Simulation summary

| Crystal | Symmetry | Theory | Result | observed |
|---|---|---|---|---|
| ordered Hf0.5Zr0.25Ti0.25N | P4mm, no. 99 | r²SCAN | atomic volume 11.3 A^3/atom | - |
| K | Im-3m | r²SCAN | ρ(300 K) 3.4 uOhm cm | resistivity = 6.15 μΩ cm (DC) |
| sudburyite (PdSb) | P63/mmc | r²SCAN | bulk modulus B 115 GPa | - |
| zircon-type ZrSiO4 | - | PET-MAD-S 1.6+D3(BJ) (machine-learned potential) | lattice thermal conductivity (κ_xx + κ_yy + κ_zz)/3 at 300 K 23.42 W/m-K; κ_L (⊥ c, 300 K) 20.66 W/m-K; κ_L,c(300 K) 28.95 W/m-K; κ_l,avg (300 K, no isotope scattering) 24.00 W/m-K | thermal conductivity = 5.02 W/(m K) (zircon, ceramic, 298 K), thermal conductivity = 0.0401 W/(cm K), or 4.01 W/(m K) (zircon, single crystal, in the basal plane, 318.7 K, natural crystal with some impurity), thermal conductivity = 4.8 W/(m K) (zircon, along c, 298 K) |